Calculated properties

Compound & Space group & Case & Method & Result & expt. \\
\hline
γ-Li$_{3}$AsO$_{4}$ & - & - & MACE-MPA-0+D3(BJ) (machine-learned potential) & formation energy from the elements -2.12 eV/atom & Li3AsO4 (orthorhombic, Pmn21): formation enthalpy -1623.4 kJ/mol, or -2.1032 eV/atom (298 K) \\
Li5TaO5 & C2/m & +0.8% uniaxial strain along [100] & PET-MAD-S 1.6 (machine-learned potential) & atomic volume 9.7 Å³ per atom & - \\
trigonal Se & - & - & GLLB-SC & electron effective mass 0.23 mₑ & - \\
Pd4Ni2Ge3 & Amm2 & - & DFT (PBEsol) & calculated energy band gap 0.00 eV & - \\
Sr2NbTiO6 & P4/mmm & -0.5% biaxial strain in the (001) plane & SevenNet-l3i5 (machine-learned potential) & energy difference ΔE with respect to the unstrained lattice 0.713 meV/atom; average in-plane normal stress (+ tensile, − compressive) -1.774 GPa & - \\
RuFe & Pm-3m & - & DFT (PBE) & formation energy from the elements 0.18 eV/atom & - \\
beta-Si$_{3}$N$_{4}$ & P6$_{3}$/m & +1.2% biaxial strain in the (0001) plane & DFT (r2SCAN) & calculated energy band gap 5.11 eV & unstrained Si3N4 (amorphous): band gap 5.0 eV (298 K) \\
Ba$_{2}$CoSe$_{2}$O$_{6}$Cl$_{2}$ & Pnnm & -1.5% uniaxial strain along [010], other dimensions held & DFT (PBEsol) & net magnetization 0.23 μB/atom & - \\